- GeSi₂N₄ in P2₁/m, No. 11, neutral Vac_N (site 2 of 4), 28 atoms per supercell: hybrid DFT (HSE06) (remark: doubtful: a missing or small moment may come from starting with too little spin, or none) calculated largest spacing between adjacent energy levels near the Fermi level 1.988 eV, calculated HOMO-LUMO energy gap ΔEHL 0.000 eV, net spin magnetic moment per cell 0.000 μ_B, highest spin moment of any atom 0.000 μ_B
- SiGe in Cm: DFT (r2SCAN) calculated largest spacing between adjacent energy levels near the Fermi level 0.690 eV, calculated HOMO-LUMO energy gap ΔEHL 0.690 eV [expt.: Si0.5Ge0.5 (alloy, amorphous): optical gap 1.45 eV (film, hydrogenated a-Si,Ge:H, about 50 at.% Ge, glow discharge, Tauc plot)]
- Ga₃Al₂P₂As₃ in Cm, No. 8: HSE06@PBE calculated largest spacing between adjacent energy levels near the Fermi level 1.792 eV, calculated HOMO-LUMO energy gap ΔEHL 1.792 eV
- W₂SSe₂Te in P3m1, No. 156: r²SCAN+rVV10 calculated largest spacing between adjacent energy levels near the Fermi level 0.752 eV, calculated HOMO-LUMO energy gap ΔEHL 0.752 eV
- kesterite CZTSe in I4̄, No. 82, Mg_Cu (site 1 of 2), 1 of 8 replaced: DFT (PBE) calculated largest spacing between adjacent energy levels near the Fermi level 0.573 eV, calculated HOMO-LUMO energy gap ΔEHL 0.000 eV [expt.: undoped Cu2ZnSnSe4 (kesterite, I-4): band gap 1.0 eV (approximate value)]
- rock-salt aluminum nitride: AM05 calculated largest spacing between adjacent energy levels near the Fermi level 4.300 eV, calculated HOMO-LUMO energy gap ΔEHL 4.300 eV [expt.: AlN (wurtzite, P63mc): band gap 6.0 eV (300 K)]
- Mg₂SiGeO₆ in Cm, No. 8, neutral Oᵢ, 30 atoms per supercell: HSE06@PBE calculated largest spacing between adjacent energy levels near the Fermi level 5.108 eV, calculated HOMO-LUMO energy gap ΔEHL 5.108 eV
- InAlN₂ in R3m, No. 160, Se_N (next to 1 Al and 3 In), 1 of 14 replaced: DFT (PBEsol) calculated largest spacing between adjacent energy levels near the Fermi level 0.561 eV, calculated HOMO-LUMO energy gap ΔEHL 0.000 eV [expt.: Al0.5In0.5N (alloy, wurtzite, P63mc): optical gap 2.56 eV (film, sputtered on sapphire, degenerate n-type 10^20-10^21 cm-3, Burstein-Moss shifted)]
- LiTaO3 in Cmcm, F substituting for O (next to 2 Li and 1 Ta), 16.7% F: hybrid DFT (HSE06) calculated largest spacing between adjacent energy levels near the Fermi level 4.480 eV, calculated HOMO-LUMO energy gap ΔEHL 0.000 eV [expt.: undoped LiTaO3 (R3c): band gap 4.7 eV]
- β-silicon nitride, O_N (site 1 of 2), 1 of 24 replaced: GFN1-xTB (tight binding) calculated largest spacing between adjacent energy levels near the Fermi level 4.227 eV, calculated HOMO-LUMO energy gap ΔEHL 0.000 eV [expt.: undoped Si3N4 (amorphous): band gap 5.0 eV (stoichiometric)]
- ScInO3 in P63/mmc: PBEsol0 calculated largest spacing between adjacent energy levels near the Fermi level 4.659 eV, calculated HOMO-LUMO energy gap ΔEHL 4.659 eV
- alumina (Al₂O₃) in R3m, No. 160, neutral Vac_Al (5-fold site), 35 atoms per supercell: DFT (PBEsol) calculated largest spacing between adjacent energy levels near the Fermi level 3.760 eV, calculated HOMO-LUMO energy gap ΔEHL 0.000 eV [expt.: undoped Al2O3 (phase not stated): band gap 8.8 eV]